Simulation summary

BaI2 (space group P-3m1) was studied in PBE+D3(BJ), where its E − E(P-62m) equals 92.50 meV per atom.

TaN (space group P63mc) was studied in MACE-MPA-0 (machine-learned potential) (remark: doubtful: it relaxed to a cell whose proportions differ from the given one's by over 8%), where its E − E(P-62m) equals 202.2 meV per atom.